C4Cl3CoO4Si (R3), +0.75% uniaxial strain along [11-20] by rVV10 -> total energy per atom referenced to zero strain 0.017 meV per atom, uniaxial stress (tension positive) 0.039 GPa
trigonal K2NaTa3O9 (No. 164), -2.4% biaxial strain parallel to (0001) by MACE-MPA-0 (machine-learned potential) -> total energy per atom referenced to zero strain 15.06 meV per atom, ⟨σ_∥⟩ (tension positive) -7.863 GPa
monoclinic Cd2Ge3O8 (No. 12), under uniaxial strain of +2.4% in the [100] direction, other dimensions fixed by GGA-PBEsol -> total energy per atom referenced to zero strain 4.379 meV per atom, uniaxial stress (tension positive) 5.336 GPa
tetragonal zirconium silicon sulfide (No. 129), -2% biaxial strain parallel to (110) by PET-OMat-S+D3(BJ) (machine-learned potential) -> total energy per atom referenced to zero strain 14.15 meV per atom, ⟨σ_∥⟩ (tension positive) -7.270 GPa
monoclinic Ru3CoCu6Al2 (No. 8), +1.5% axial strain in the [010] direction by PET-OMat-S (machine-learned potential) -> total energy per atom referenced to zero strain 0.168 meV per atom, uniaxial stress (tension positive) 0.402 GPa
monoclinic Ge2ZrF8 (No. 12), +1% axial strain in the [010] direction by r²SCAN+rVV10 -> total energy per atom referenced to zero strain 0.234 meV per atom, uniaxial stress (tension positive) 1.147 GPa
orthorhombic Nb5Ru (No. 65), +3% shear deformation between [001] and [100] by SevenNet-l3i5 (machine-learned potential) -> total energy per atom referenced to zero strain 1.076 meV per atom, shear stress τ 0.658 GPa
Mg2SnSiN4 (I-4), -1% uniaxial strain along [001] by GGA-PBEsol -> total energy per atom referenced to zero strain 0.312 meV per atom, uniaxial stress (tension positive) -0.773 GPa
K2NiF4-type calcium orthogermanate, (001)-plane biaxial strain: +1.5%, cell clamped out of plane by PET-OMat-S (machine-learned potential) -> total energy per atom referenced to zero strain 4.557 meV per atom, ⟨σ_∥⟩ (tension positive) 3.874 GPa
rhombohedral BC2V6 (No. 148), -0.5% biaxial strain parallel to (0001) by SevenNet-0 (machine-learned potential) -> total energy per atom referenced to zero strain 0.395 meV per atom, ⟨σ_∥⟩ (tension positive) -1.161 GPa
rhombohedral PtIn2GeO6 (No. 146), under uniaxial strain of +3.6% in the [0001] direction, other dimensions fixed by vdW-DF2 -> total energy per atom referenced to zero strain 5.825 meV per atom, uniaxial stress (tension positive) 3.953 GPa
tetragonal Co2HfSi2 (No. 139), +2% axial strain in the [110] direction by PET-OMat-S (machine-learned potential) -> total energy per atom referenced to zero strain 4.520 meV per atom, uniaxial stress (tension positive) 5.266 GPa
In3GaSe3S (R3m), +1.2% shear strain between [11-20] and [0001] by rev-vdW-DF2 -> total energy per atom referenced to zero strain 0.124 meV per atom, shear stress τ 0.117 GPa
monoclinic C2H12F6N6Ti (No. 12), +1.2% biaxial strain parallel to (001) by r²SCAN+D3(BJ) -> total energy per atom referenced to zero strain 0.620 meV per atom, ⟨σ_∥⟩ (tension positive) 0.872 GPa
trigonal WTi2S2Se4 (No. 156), -1% biaxial strain parallel to (0001) by rev-vdW-DF2 -> total energy per atom referenced to zero strain 2.796 meV per atom, ⟨σ_∥⟩ (tension positive) -1.988 GPa
beta-cristobalite silica (No. 227), +4.5% axial strain in the [111] direction by GGA-PBEsol -> total energy per atom referenced to zero strain 21.47 meV per atom, uniaxial stress (tension positive) 9.221 GPa
tetragonal Ca2Ag8BiSb (No. 115), +6.75% shear deformation between [100] and [001] by MACE-MPA-0 (machine-learned potential) -> total energy per atom referenced to zero strain 6.906 meV per atom, shear stress τ 1.491 GPa
epsilon-dititanium nitride, -2.4% biaxial strain parallel to (100) by r²SCAN -> total energy per atom referenced to zero strain 14.07 meV per atom, ⟨σ_∥⟩ (tension positive) -7.824 GPa
alpha-GeSe (Pnma), +3% biaxial strain in the (001) plane by r²SCAN+rVV10 -> total energy per atom referenced to zero strain 6.231 meV per atom, ⟨σ_∥⟩ (tension positive) 1.328 GPa
orthorhombic PtPd2Al (No. 69), -1% axial strain in the [100] direction by MACE-MPA-0 (machine-learned potential) -> total energy per atom referenced to zero strain 0.350 meV per atom, uniaxial stress (tension positive) -0.741 GPa
orthorhombic Ta5Al (No. 65), +2.25% axial strain in the [010] direction by EAM (force field) (remark: doubtful: it relaxed to a cell whose proportions differ from the given one's by over 8%) -> total energy per atom referenced to zero strain 4.692 meV per atom, uniaxial stress (tension positive) 3.719 GPa
trigonal ScBi3Sb2Te9 (No. 156), -0.5% axial strain in the [11-20] direction by rev-vdW-DF2 -> total energy per atom referenced to zero strain 0.131 meV per atom, uniaxial stress (tension positive) -0.245 GPa
anti-K2NiF4-type K4OBr2, under uniaxial strain of +3% in the [110] direction, other dimensions fixed by PET-MAD-S 1.6 (machine-learned potential) -> total energy per atom referenced to zero strain 2.302 meV per atom, uniaxial stress (tension positive) 0.770 GPa
SC16 gallium arsenide (No. 205), -4.5% axial strain in the [111] direction by HSE -> total energy per atom referenced to zero strain 17.65 meV per atom, uniaxial stress (tension positive) -5.918 GPa